Relaxed structures from a DFT study of interstitial O near the interface of SiO2 on the polar faces of Al0.25Ga0.75N

They can include metastable forms and reference structures, such as a clean host or a free molecule. Learned potentials proposed many of the starting structures, and made any amorphous part.

A periodic cell (Al20Ga59H6N75O74Si33), relaxed in r2SCAN:
267
Lattice="11.4786 0 0 -0.4415 11.4701 0 0.8757 -0.6175 24.9292" pbc="T T T"
N 8.608 7.101 0.428
N 2.201 8.874 0.437
N 5.843 7.639 0.468
N 4.603 11.087 0.573
N 9.425 4.119 0.686
N 6.273 4.804 0.742
N 3.313 5.687 0.699
N 0.215 6.422 0.7
N 1.04 3.379 0.847
N 10.709 9.555 0.833
N 7.791 10.313 0.816
N 1.861 0.41 0.855
N 10.373 1.115 0.922
N 7.234 1.848 0.87
N 4.137 2.706 0.948
Ga 8.048 5.371 1.236
Ga 10.347 7.677 1.215
Ga 3.715 0.892 1.308
Ga 11.168 4.687 1.336
Ga 1.965 7.028 1.266
Ga 7.411 8.47 1.262
Ga 3.815 9.538 1.339
Al 0.972 10.078 1.293
Ga 6.785 0.04 1.361
Ga 9.012 2.368 1.41
Ga 2.783 3.973 1.426
Al 5.047 6.092 1.38
O 4.791 7.989 1.423
Al 9.467 10.855 1.442
Al 0.581 1.653 1.461
Ga 5.928 3.114 1.512
N 8.034 5.434 3.23
N 10.269 7.711 3.199
N 7.154 8.471 3.199
N 1.053 9.994 3.204
N 6.753 0.076 3.306
N 3.7 0.881 3.283
N 0.61 1.644 3.322
N 11.169 4.688 3.282
N 5.014 6.151 3.296
N 1.981 7.025 3.259
N 3.999 9.336 3.325
N 9.416 10.792 3.31
N 8.969 2.396 3.351
N 5.91 3.181 3.421
N 2.793 4 3.359
Al 5.368 7.997 3.743
Ga 1.931 0.334 3.886
Ga 10.312 1.116 3.938
Ga 9.392 4.204 3.921
Al 6.325 4.953 3.932
Al 3.264 5.744 3.914
Ga 0.165 6.478 3.871
Ga 8.5 7.208 3.881
Al 2.323 8.777 3.929
Ga 10.746 9.495 3.867
Ga 7.634 10.255 3.911
Ga 7.209 1.858 3.976
Ga 4.111 2.669 3.952
Ga 1.024 3.434 3.95
Ga 4.547 11.073 3.969
N 5.396 8.034 5.72
N 1.928 0.341 5.83
N 6.327 4.965 5.825
N 3.22 5.759 5.816
N 0.176 6.45 5.848
N 8.512 7.244 5.835
N 2.37 8.739 5.841
N 10.757 9.512 5.813
N 10.311 1.108 5.87
N 7.188 1.834 5.911
N 4.106 2.655 5.891
N 0.988 3.443 5.881
N 9.439 4.212 5.87
N 7.607 10.305 5.868
N 4.588 11.03 5.918
Al 1.914 6.98 6.433
Al 4.131 9.255 6.432
Ga 9.414 10.777 6.45
Al 6.76 0.088 6.497
Ga 3.685 0.852 6.497
Ga 0.607 1.624 6.478
Ga 8.976 2.398 6.46
Ga 5.893 3.184 6.496
Ga 2.774 3.963 6.462
Al 11.177 4.696 6.454
Ga 8.077 5.461 6.516
Ga 5.009 6.259 6.476
Ga 10.29 7.74 6.456
Ga 7.149 8.499 6.473
Ga 1.034 10.037 6.47
N 11.18 4.668 8.339
N 1.923 6.958 8.332
N 6.761 0.107 8.389
N 3.665 0.889 8.447
N 0.645 1.578 8.421
N 8.975 2.385 8.379
N 5.862 3.225 8.45
N 2.808 3.919 8.397
N 10.271 7.77 8.404
N 7.126 8.479 8.448
N 4.175 9.23 8.356
N 1.058 10.098 8.432
N 9.432 10.767 8.386
N 8.035 5.443 8.469
N 5.059 6.248 8.486
Ga 0.111 6.464 8.944
Ga 2.378 8.761 8.913
Ga 10.305 1.101 8.978
Ga 7.207 1.909 9.03
Al 4.114 2.678 8.951
Ga 1.029 3.393 9.039
Ga 9.415 4.165 9.022
Ga 3.276 5.686 9.03
Ga 7.654 10.276 9.002
Ga 4.558 11.04 9.025
Al 1.951 0.372 9.055
Al 6.318 4.953 9.13
Ga 8.508 7.241 9.1
Al 5.418 8.007 9.144
Ga 10.77 9.536 9.077
N 4.086 2.729 10.788
N 10.302 1.118 10.883
N 9.435 4.102 10.933
N 0.151 6.49 10.867
N 2.361 8.688 10.852
N 7.694 10.288 10.921
N 1.991 0.389 11.004
N 7.258 1.915 10.98
N 0.995 3.309 10.984
N 3.204 5.723 11.02
N 8.534 7.244 11.043
N 4.535 11.022 11.016
N 6.318 4.933 11.095
N 5.344 8.079 11.141
N 10.825 9.577 11.077
Al 1.874 6.954 11.181
Ga 6.795 0.112 11.524
Ga 3.806 0.999 11.507
Ga 11.201 4.673 11.519
Ga 9.432 10.83 11.54
Al 0.552 1.542 11.564
Al 9.023 2.368 11.564
Ga 5.824 3.083 11.582
Ga 1.177 10.05 11.565
Ga 2.749 3.894 11.66
Ga 8.164 5.408 11.662
Ga 10.328 7.739 11.743
Ga 7.218 8.538 11.687
Al 3.946 9.335 11.657
Ga 4.977 6.216 11.798
O 5.09 1.97 13.033
O 2.706 9.747 13.105
O 11.723 0.96 13.184
H 2.799 3.788 13.179
O 6.956 -0.067 13.295
O 9.314 2.131 13.257
O 11.413 5.134 13.258
H 10.533 7.855 13.257
O 8.716 5.259 13.375
O 7.535 8.91 13.456
O 4.997 6.036 13.626
O 9.101 11.034 13.739
Si 10.305 1.082 13.963
Si 7.516 10.405 14.041
Si 10.107 5.235 14.184
Si 5.23 2.268 14.641
O 3.29 7.699 14.631
Si 3.033 9.285 14.677
O 6.41 3.409 14.76
O 4.425 10.044 14.914
Si 4.158 6.36 14.964
O 3.756 2.715 15.138
O 10.178 4 15.22
O 10.125 6.552 15.166
O 3.017 5.231 15.256
O 10.641 1.457 15.498
O 5.636 1.019 15.572
O 6.947 10.476 15.567
O 1.178 3.233 15.683
Si 2.714 3.743 15.821
O 1.91 9.575 15.803
O 7.781 5.585 15.884
Si 5.401 10.917 15.862
Si 11.09 2.952 16.009
Si 7.151 4.069 16.055
O 5.072 6.589 16.326
Si 8.976 6.666 16.278
O 8.662 8.263 16.514
O 10.944 9.661 16.634
O 8.16 3.002 16.734
O 5.952 4.271 17.133
Si 0.996 9.411 17.146
Si 9.498 9.393 17.342
O 3.011 3.76 17.389
O 4.915 10.563 17.355
O 10.65 3.063 17.576
O 8.635 10.742 17.627
Si 5.619 5.768 17.652
O 9.499 6.173 17.731
O 1.129 7.95 17.883
Si 9.093 2.964 18.073
O 1.457 10.553 18.223
O 6.949 6.285 18.478
Si 3.164 4.605 18.735
O 4.421 5.634 18.718
O 9.911 8.911 18.838
Si 5.398 -0.455 18.907
O 8.911 1.586 18.876
O 1.863 5.545 18.934
Si 8.459 5.78 18.912
Si 8.498 0.037 18.959
O 4.507 0.892 19.108
O 8.6 4.166 19.059
O 6.924 -0.059 19.173
Si 1.433 7.073 19.239
Si 1.708 -0.365 19.751
O 3.42 3.44 19.813
O 4.483 9.731 19.801
O 2.123 1.184 19.963
O 2.652 7.809 20.003
Si 3.607 1.858 20.072
O 11.62 6.899 20.217
Si 9.985 9.841 20.177
O 11.211 10.882 20.17
O 8.944 6.503 20.267
O 8.68 10.772 20.266
Si 3.295 9.108 20.719
O 2.164 10.262 20.795
Si 10.243 7.125 21.015
O 10.091 8.713 21.309
O 4.365 1.89 21.496
O 5.765 -0.285 22.088
O 3.641 8.663 22.258
O 10.214 6.434 22.511
Si 5.253 1.143 22.594
O 6.21 8.617 23.124
O 5.402 4.175 23.223
O 7.519 6.235 23.183
O 1.531 7.323 23.234
O 11.53 4.241 23.307
O 2.802 4.739 23.291
O 6.467 1.899 23.365
O 10.196 1.899 23.365
O 8.821 4.097 23.383
O 1.546 0.919 23.497
Si 2.647 8.418 23.541
Ga 6.021 10.344 23.512
O 7.767 10.868 23.54
O 4.759 6.598 23.552
Si 9.057 6.694 23.614
O 8.828 8.289 23.574
O 1.96 9.902 23.619
O 10.35 10.35 23.577
O 4.123 0.667 23.736
Ga 7.061 3.665 23.73
Ga 1.225 5.565 23.67
Si 6.267 7.167 23.68
Si 10.242 3.438 23.8
Si 4.251 5.065 23.835
Ga 11.284 0.585 23.869
Si 2.704 -0.034 24.022
Si 8.888 9.834 23.969
H 11.53 9.036 24.741
H 8.069 1.21 24.773
H 1.936 2.743 24.75
H 5.11 2.139 24.865

A periodic cell (Al20Ga59H6N75O74Si33), relaxed in r2SCAN:
267
Lattice="11.4786 0 0 -0.4415 11.4701 0 0.8757 -0.6175 24.9292" pbc="T T T"
N 2.319 8.821 0.449
N 8.519 7.189 0.486
N 9.429 4.155 0.664
N 6.267 4.892 0.731
N 3.336 5.734 0.694
N 0.187 6.441 0.703
N 5.45 7.964 0.654
N 1.944 0.424 0.849
N 7.248 1.895 0.837
N 1.069 3.403 0.841
N 7.796 10.396 0.781
N 10.431 1.15 0.92
N 4.143 2.674 0.921
N 10.778 9.566 0.858
N 4.607 11.05 0.866
Ga 8.057 5.406 1.245
Ga 10.325 7.715 1.237
Ga 11.179 4.694 1.337
Ga 1.948 7.033 1.269
Ga 7.241 8.568 1.284
Ga 4.106 9.321 1.253
Al 1.087 10.073 1.274
Ga 6.759 0.085 1.351
Ga 3.783 0.831 1.393
Ga 9.036 2.384 1.383
Ga 2.829 3.98 1.404
Al 5.056 6.188 1.361
Al 9.512 10.876 1.419
Al 0.654 1.657 1.452
Ga 5.923 3.155 1.48
N 8.058 5.456 3.232
N 10.298 7.725 3.213
N 7.183 8.504 3.236
N 1.127 9.992 3.202
N 6.821 0.104 3.329
N 0.652 1.649 3.318
N 8.995 2.413 3.332
N 2.836 4.011 3.345
N 11.191 4.692 3.281
N 5.036 6.226 3.264
N 1.989 7.014 3.256
N 4.119 9.195 3.277
N 9.466 10.803 3.295
N 3.727 0.886 3.36
N 5.929 3.21 3.397
Ga 1.964 0.334 3.902
Ga 10.345 1.134 3.919
Ga 1.06 3.442 3.939
Ga 9.413 4.213 3.917
Al 6.342 4.978 3.909
Al 3.287 5.759 3.901
Ga 0.184 6.483 3.873
Ga 8.533 7.234 3.88
Al 5.449 7.992 3.874
Al 2.399 8.76 3.897
Ga 10.805 9.512 3.854
Ga 7.686 10.29 3.922
Ga 4.598 11.022 3.887
Ga 7.233 1.881 3.968
Ga 4.142 2.672 3.964
N 1.945 0.343 5.845
N 6.343 4.978 5.811
N 3.251 5.764 5.809
N 8.539 7.251 5.841
N 5.442 8.026 5.788
N 2.412 8.74 5.827
N 10.788 9.518 5.81
N 10.333 1.119 5.861
N 7.208 1.85 5.909
N 4.133 2.665 5.905
N 1.012 3.451 5.875
N 9.458 4.219 5.869
N 0.201 6.454 5.852
N 7.644 10.311 5.884
N 4.616 11.012 5.884
Al 1.941 6.985 6.425
Al 4.159 9.261 6.442
Al 6.778 0.092 6.476
Ga 3.719 0.843 6.47
Ga 0.629 1.63 6.474
Ga 8.995 2.404 6.456
Ga 5.917 3.196 6.494
Ga 2.795 3.969 6.459
Al 11.198 4.7 6.452
Ga 8.096 5.469 6.512
Ga 5.03 6.25 6.501
Ga 10.318 7.747 6.453
Ga 7.196 8.51 6.502
Ga 1.067 10.034 6.461
Ga 9.448 10.787 6.45
N 11.192 4.668 8.342
N 1.938 6.96 8.331
N 6.773 0.11 8.383
N 3.682 0.887 8.437
N 0.658 1.583 8.422
N 8.987 2.388 8.38
N 2.817 3.923 8.397
N 10.287 7.771 8.409
N 4.192 9.233 8.367
N 1.075 10.096 8.429
N 9.45 10.771 8.395
N 5.878 3.232 8.453
N 8.046 5.448 8.473
N 5.072 6.248 8.502
N 7.147 8.483 8.473
Al 4.125 2.678 8.937
Ga 0.126 6.463 8.944
Ga 2.393 8.763 8.909
Al 1.966 0.372 9.048
Ga 10.32 1.109 8.974
Ga 7.218 1.91 9.027
Ga 1.04 3.393 9.044
Ga 9.425 4.168 9.022
Ga 3.287 5.686 9.033
Ga 7.665 10.285 9.006
Ga 4.571 11.045 9.023
Al 6.33 4.955 9.138
Ga 8.525 7.243 9.113
Ga 10.79 9.535 9.072
Al 5.433 8.009 9.152
N 4.086 2.73 10.776
N 2.367 8.688 10.846
N 10.303 1.122 10.883
N 9.436 4.102 10.938
N 0.158 6.485 10.876
N 7.694 10.29 10.935
N 1.99 0.389 11.006
N 7.257 1.913 10.984
N 0.995 3.304 10.995
N 3.209 5.722 11.022
N 4.536 11.022 11.024
N 6.316 4.935 11.107
N 8.54 7.244 11.062
N 10.833 9.572 11.079
Al 1.882 6.955 11.173
N 5.348 8.076 11.155
Ga 6.795 0.113 11.54
Ga 3.803 1.002 11.5
Ga 11.202 4.669 11.527
Ga 9.441 10.828 11.506
Al 0.55 1.533 11.578
Al 9.021 2.368 11.567
Ga 5.819 3.082 11.571
Al 3.946 9.332 11.648
Ga 1.183 10.047 11.578
Ga 2.752 3.893 11.657
Ga 8.162 5.405 11.666
Ga 10.338 7.738 11.749
Ga 7.22 8.541 11.707
Ga 4.972 6.215 11.813
O 5.05 1.97 13.026
O 2.627 9.728 13.104
O 11.692 0.922 13.19
H 2.804 3.801 13.177
O 6.932 -0.055 13.317
O 9.303 2.117 13.262
O 11.37 5.11 13.278
H 10.545 7.85 13.264
O 8.67 5.226 13.391
O 7.487 8.916 13.487
O 4.948 6.04 13.649
O 9.057 11.023 13.824
Si 10.277 1.056 13.978
Si 7.471 10.41 14.08
Si 10.062 5.213 14.197
Si 5.167 2.271 14.631
O 3.223 7.686 14.656
Si 2.968 9.271 14.67
O 6.344 3.413 14.765
O 4.367 10.037 14.856
Si 4.103 6.352 14.985
O 3.693 2.707 15.137
O 10.065 6.536 15.176
O 10.128 3.996 15.259
O 2.969 5.22 15.293
O 10.614 1.446 15.512
O 5.576 1.022 15.559
O 6.853 10.469 15.604
O 1.126 3.232 15.725
O 1.878 9.575 15.829
Si 5.296 10.918 15.842
Si 2.666 3.729 15.851
O 7.71 5.574 15.891
Si 11.04 2.938 16.033
Si 7.079 4.061 16.063
Si 8.906 6.646 16.276
O 5.004 6.58 16.361
O 8.589 8.251 16.498
O 10.903 9.601 16.62
O 8.09 2.989 16.742
O 5.887 4.256 17.149
Si 0.953 9.393 17.157
Si 9.455 9.361 17.303
O 4.674 10.601 17.303
O 2.973 3.72 17.421
O 10.577 3.02 17.603
O 8.661 10.759 17.592
Si 5.539 5.745 17.682
O 9.418 6.173 17.741
O 1.075 7.945 17.917
Si 9.018 2.956 18.079
O 1.341 10.56 18.237
O 6.874 6.266 18.503
Si 8.387 0.024 18.841
Si 3.081 4.571 18.77
O 4.346 5.591 18.751
O 9.793 8.898 18.827
Si 5.234 -0.423 18.855
O 8.792 1.565 18.888
O 1.77 5.513 18.932
Si 8.386 5.77 18.927
O 6.831 -0.193 18.968
O 4.462 0.973 19.132
O 8.535 4.153 19.07
Si 1.369 7.043 19.262
Si 1.573 -0.395 19.775
O 4.291 9.8 19.774
O 3.285 3.424 19.878
O 2.071 1.113 20.044
O 2.623 7.732 20.012
O 11.02 10.943 20.115
Si 3.532 1.854 20.162
O 11.552 6.918 20.248
Si 9.877 9.818 20.154
O 8.886 6.485 20.282
O 8.448 10.689 20.259
Si 3.174 9.076 20.717
O 1.921 10.111 20.799
Si 10.167 7.114 21.048
O 9.991 8.724 21.302
O 6.086 0.066 21.527
O 4.269 1.876 21.593
O 6.592 8.663 21.776
Ga 7.016 10.452 21.787
O 3.638 8.705 22.227
Si 5.356 1.096 22.518
O 10.123 6.461 22.55
O 8.401 -0.568 23.242
O 5.419 4.228 23.2
O 1.604 7.291 23.215
O 6.205 8.769 23.225
O 8.811 4.047 23.346
O 11.509 4.297 23.261
O 2.811 4.715 23.318
O 6.467 1.918 23.363
O 10.329 1.903 23.351
O 7.449 6.297 23.367
O 1.714 0.879 23.481
O 4.733 6.647 23.49
O 4.343 0.3 23.566
Si 2.727 8.372 23.563
O 8.809 8.353 23.568
O 10.465 10.347 23.649
Ga 7.053 3.686 23.723
Ga 1.24 5.563 23.684
Si 9.003 6.769 23.685
O 1.976 9.821 23.712
Si 10.257 3.448 23.777
Si 4.26 5.099 23.821
Si 6.198 7.251 23.829
Ga 11.434 0.6 23.88
Si 2.85 -0.115 24.013
Si 8.956 9.89 23.963
H 8.051 1.246 24.742
H 1.975 2.764 24.745
H 5.13 2.045 24.835
H 11.611 9.047 24.766

A periodic cell (Al20Ga59H6N75O74Si33), relaxed in r2SCAN:
267
Lattice="11.4786 0 0 -0.4415 11.4701 0 0.8757 -0.6175 24.9292" pbc="T T T"
N 2.316 8.825 0.441
N 8.522 7.164 0.497
N 5.449 7.92 0.611
N 4.654 11.105 0.612
N 9.425 4.133 0.682
N 3.308 5.699 0.726
N 0.177 6.426 0.713
N 6.263 4.877 0.751
N 7.792 10.314 0.844
N 1.902 0.402 0.864
N 10.389 1.102 0.93
N 7.25 1.893 0.878
N 1.05 3.374 0.852
N 10.776 9.546 0.853
N 4.148 2.687 0.958
Ga 10.315 7.695 1.24
Ga 4.131 9.281 1.164
Ga 3.751 0.851 1.342
Ga 11.172 4.681 1.345
Ga 8.054 5.387 1.255
Al 5.042 6.181 1.347
Ga 1.94 7.021 1.266
Ga 7.212 8.495 1.292
Al 1.076 10.05 1.281
Ga 6.823 0.081 1.395
Ga 9.041 2.375 1.413
Ga 2.801 3.964 1.433
Al 9.5 10.83 1.444
Al 0.608 1.637 1.457
Ga 5.926 3.161 1.505
N 8.054 5.44 3.242
N 10.293 7.712 3.218
N 7.175 8.477 3.25
N 4.128 9.224 3.196
N 1.12 9.978 3.201
N 6.796 0.084 3.325
N 3.739 0.851 3.302
N 0.641 1.635 3.321
N 11.187 4.681 3.29
N 5.025 6.218 3.262
N 1.99 7.008 3.255
N 9.46 10.783 3.315
N 8.994 2.396 3.355
N 5.926 3.199 3.417
N 2.823 3.99 3.366
Ga 1.961 0.32 3.886
Ga 10.341 1.112 3.937
Ga 9.41 4.203 3.93
Al 6.334 4.975 3.915
Al 3.282 5.746 3.901
Ga 0.183 6.474 3.876
Ga 8.53 7.216 3.89
Al 5.439 7.985 3.857
Al 2.405 8.757 3.872
Ga 10.802 9.492 3.866
Ga 7.68 10.259 3.926
Ga 4.587 11.009 3.919
Ga 7.229 1.873 3.979
Ga 4.138 2.652 3.955
Ga 1.047 3.426 3.951
N 1.951 0.337 5.829
N 6.339 4.973 5.814
N 3.248 5.755 5.808
N 8.538 7.244 5.847
N 5.428 8.026 5.774
N 2.422 8.738 5.804
N 10.791 9.509 5.815
N 10.334 1.108 5.871
N 7.206 1.837 5.912
N 4.129 2.648 5.893
N 1.008 3.44 5.882
N 9.456 4.212 5.877
N 0.201 6.447 5.852
N 7.639 10.305 5.881
N 4.613 11.005 5.886
Al 1.943 6.982 6.418
Al 6.779 0.084 6.487
Ga 3.713 0.838 6.482
Ga 0.631 1.619 6.48
Ga 8.997 2.396 6.463
Ga 5.912 3.188 6.492
Ga 2.794 3.959 6.457
Al 11.197 4.695 6.457
Ga 8.093 5.462 6.518
Ga 5.024 6.247 6.5
Ga 10.318 7.739 6.46
Ga 7.189 8.501 6.498
Al 4.156 9.252 6.452
Ga 1.073 10.027 6.458
Ga 9.448 10.775 6.455
N 11.195 4.668 8.343
N 1.941 6.961 8.322
N 6.772 0.106 8.384
N 3.684 0.885 8.437
N 0.662 1.576 8.423
N 8.99 2.384 8.382
N 5.877 3.228 8.446
N 2.821 3.92 8.394
N 10.291 7.77 8.409
N 4.191 9.231 8.367
N 1.081 10.094 8.425
N 9.453 10.766 8.392
N 8.047 5.444 8.472
N 5.072 6.247 8.498
N 7.146 8.479 8.465
Al 4.127 2.676 8.942
Ga 0.131 6.463 8.946
Ga 2.393 8.758 8.921
Ga 10.322 1.101 8.98
Ga 7.219 1.909 9.027
Ga 1.042 3.391 9.044
Ga 9.428 4.166 9.025
Ga 3.285 5.686 9.032
Ga 7.671 10.28 9.006
Ga 4.572 11.042 9.03
Al 1.969 0.368 9.055
Al 6.331 4.952 9.136
Ga 8.528 7.24 9.107
Ga 10.793 9.536 9.081
Al 5.434 8.008 9.152
N 4.093 2.729 10.778
N 10.308 1.119 10.885
N 9.44 4.105 10.937
N 0.164 6.489 10.872
N 2.371 8.687 10.857
N 7.703 10.29 10.925
N 1.999 0.391 11.007
N 7.261 1.916 10.978
N 0.999 3.309 10.991
N 3.212 5.722 11.019
N 8.546 7.245 11.049
N 4.539 11.024 11.021
N 6.321 4.934 11.1
N 5.352 8.08 11.146
N 10.839 9.579 11.083
Al 1.885 6.954 11.191
Ga 6.802 0.113 11.524
Ga 3.812 1.004 11.514
Ga 11.205 4.674 11.53
Ga 9.443 10.831 11.54
Al 0.557 1.538 11.572
Al 9.027 2.369 11.561
Ga 5.826 3.083 11.579
Ga 1.19 10.052 11.591
Ga 2.757 3.892 11.655
Ga 8.166 5.41 11.663
Ga 10.341 7.74 11.748
Ga 7.227 8.54 11.691
Al 3.951 9.336 11.658
Ga 4.98 6.218 11.803
O 5.067 1.975 13.031
O 2.651 9.757 13.107
O 11.711 0.947 13.188
H 2.808 3.789 13.174
O 6.94 -0.065 13.295
O 9.307 2.128 13.254
O 11.38 5.148 13.27
H 10.544 7.857 13.263
O 8.682 5.264 13.384
O 7.521 8.911 13.462
O 4.975 6.06 13.632
O 9.081 11.033 13.754
Si 10.291 1.076 13.968
Si 7.494 10.406 14.048
Si 10.072 5.244 14.194
Si 5.193 2.28 14.641
O 3.249 7.711 14.628
Si 2.976 9.294 14.684
O 6.363 3.428 14.764
O 4.365 10.066 14.905
Si 4.12 6.372 14.963
O 3.716 2.719 15.137
O 10.135 4.002 15.222
O 2.979 5.238 15.231
O 10.082 6.554 15.185
O 10.616 1.459 15.503
O 5.608 1.03 15.565
O 6.897 10.469 15.564
O 1.136 3.243 15.671
Si 2.671 3.754 15.807
O 1.851 9.569 15.815
O 7.731 5.597 15.895
Si 5.355 10.926 15.853
Si 11.052 2.958 16.011
Si 7.099 4.083 16.065
O 5.016 6.595 16.337
Si 8.925 6.675 16.292
O 8.605 8.272 16.516
O 10.874 9.683 16.639
O 8.113 3.015 16.736
O 5.897 4.278 17.141
Si 0.92 9.41 17.153
Si 9.431 9.405 17.349
O 4.854 10.581 17.342
O 2.954 3.789 17.377
O 10.606 3.074 17.576
O 8.564 10.752 17.628
Si 5.553 5.772 17.667
O 9.436 6.194 17.755
O 1.008 7.94 17.877
Si 9.048 2.976 18.072
O 1.386 10.539 18.242
O 6.883 6.283 18.498
Si 3.078 4.624 18.732
O 4.344 5.641 18.723
O 9.835 8.921 18.848
Si 5.329 -0.429 18.893
O 8.867 1.598 18.874
O 1.767 5.552 18.934
Si 8.395 5.785 18.93
Si 8.43 0.056 18.956
O 4.431 0.915 19.094
O 8.549 4.171 19.062
O 6.852 -0.018 19.154
Si 1.33 7.079 19.241
Si 1.638 -0.377 19.771
O 3.309 3.449 19.804
O 4.41 9.759 19.779
O 2.574 7.826 19.945
O 2.051 1.175 19.977
Si 3.525 1.872 20.061
Si 9.898 9.847 20.189
O 11.143 10.868 20.197
O 8.873 6.485 20.303
O 11.54 6.924 20.263
O 8.603 10.792 20.266
Si 3.234 9.101 20.687
O 2.103 10.255 20.811
Si 10.151 7.137 21.06
O 9.97 8.725 21.333
O 4.303 1.933 21.477
O 5.806 -0.201 22.049
O 6.298 8.081 22.221
O 3.598 8.614 22.19
Si 5.221 1.205 22.555
O 10.103 6.486 22.579
O 5.352 4.152 23.243
O 11.486 4.262 23.271
O 1.55 7.293 23.258
O 6.439 1.921 23.373
O 10.241 1.866 23.387
O 8.805 4.024 23.359
O 2.757 4.665 23.357
O 8.269 -0.566 23.514
O 1.556 0.841 23.491
O 7.435 6.118 23.455
O 4.668 6.578 23.546
Si 2.712 8.353 23.538
O 5.807 8.832 23.454
O 8.585 8.288 23.601
O 10.358 10.264 23.629
Ga 6.05 10.653 23.594
O 4.135 0.657 23.71
Ga 7.039 3.729 23.733
Ga 1.2 5.549 23.686
Si 8.957 6.71 23.701
Si 6.179 7.197 23.676
O 2.035 9.844 23.674
Si 10.237 3.415 23.791
Ga 11.298 0.523 23.88
Si 4.208 5.05 23.855
Si 2.737 -0.074 24.032
Si 8.869 9.815 24.004
H 8.108 1.26 24.782
H 1.956 2.753 24.755
H 11.596 9.018 24.761
H 5.116 2.105 24.873
